DFT results

Formula  Symmetry  Method  Result
ordered Sr0.25Ca0.75Pt2  R3m  r2SCAN  resistivity times mean free path along worst axis 13.0 ×10⁻¹⁶ Ω m²
Pt6Bi2P  C2/m  r2SCAN  resistivity times mean free path along worst axis 22.1 ×10⁻¹⁶ Ω m²
Y2NiIrAl4  Amm2  r2SCAN  resistivity times mean free path along worst axis 26.6 ×10⁻¹⁶ Ω m²
WFeNi14  P4/mmm  r2SCAN  resistivity times mean free path along worst axis 17.2 ×10⁻¹⁶ Ω m²; spin polarisation of current 27 %
ordered LaPd2Sn0.5Ge1.5  P-4m2  r2SCAN  resistivity times mean free path along worst axis 23.1 ×10⁻¹⁶ Ω m²
Zr2CrNi9  P4/mmm  r2SCAN  resistivity times mean free path along worst axis 43.9 ×10⁻¹⁶ Ω m²; spin polarisation of current -17 %
LaCrAsO  P4/nmm  r2SCAN  resistivity times mean free path along worst axis 800 ×10⁻¹⁶ Ω m²
YMg5Ir  Cmcm  r2SCAN  resistivity times mean free path along worst axis 31.1 ×10⁻¹⁶ Ω m²
EuIr2B2  Fddd  r2SCAN  resistivity times mean free path along worst axis 45.0 ×10⁻¹⁶ Ω m²; spin polarisation of current 17 %
Y2Rh4SnGe3  P-4m2  r2SCAN  resistivity times mean free path along worst axis 20.5 ×10⁻¹⁶ Ω m²
Ca3Pd2As4  C2/m  r2SCAN  resistivity times mean free path along worst axis 108 ×10⁻¹⁶ Ω m²
InSn2Bi  I-42d  r²SCAN+rVV10  resistivity times mean free path along worst axis 118 ×10⁻¹⁶ Ω m²